{"compound": "amorphous Ga-Zn oxide (Ga:Zn = 1:5)", "system": "Zn atom (bonded to 4 O; 2.98 Å from the defect) at an O vacancy (charge +2; the missing O was bonded to 2 Ga and 1 Zn; nearest metals Ga at 2.1 Å, Zn at 2.6 Å, Zn at 3.0 Å, Ga at 3.3 Å and Zn at 3.4 Å)", "method": "HSE06 on r2SCAN geometries", "remark": "such values missed their lab check; a learned potential made the glass; the sign means little, as η is near 1", "quadrupole coupling C_Q of ⁶⁷Zn [MHz]": 8.3}
{"compound": "amorphous gallium zinc oxide with an atomic Ga:Zn ratio of 1:2", "system": "Zn atom (bonded to 4 O at 1.91 to 2.08 Å), pristine structure from quench run 5", "method": "HSE06 on r2SCAN geometries", "remark": "such values missed their lab check; a learned potential made the glass", "quadrupole coupling C_Q of ⁶⁷Zn [MHz]": 22.1}
{"compound": "amorphous gallium zinc oxide with an atomic Ga:Zn ratio of 1:1", "system": "Zn atom (bonded to 4 O; 3.40 Å from the defect) at an O vacancy (charge +2; the missing O was bonded to 1 Ga and 2 Zn; nearest metals Zn at 1.9 Å, Ga at 2.4 Å, Zn at 2.4 Å, Ga at 2.7 Å and Zn at 2.8 Å)", "method": "r2SCAN meta-GGA", "remark": "such values missed their lab check; a learned potential made the glass", "quadrupole coupling C_Q of ⁶⁷Zn [MHz]": -18.7, "field-gradient asymmetry η": 0.13}
{"compound": "amorphous indium gallium zinc oxide with an atomic ratio of In:Ga:Zn = 2:1:3", "system": "Zn atom (bonded to 4 O; to 5 O without the defect; 2.34 Å from the defect) at an O vacancy holding one H (charge +1; as H on metal; the missing O was bonded to 1 Ga and 3 Zn; nearest metals Zn at 1.8 Å, Zn at 2.0 Å, Zn at 2.3 Å, Ga at 2.9 Å and Zn at 3.4 Å)", "method": "LAK on r2SCAN geometries", "remark": "such values missed their lab check; a learned potential made the glass", "quadrupole coupling C_Q of ⁶⁷Zn [MHz]": -10.9}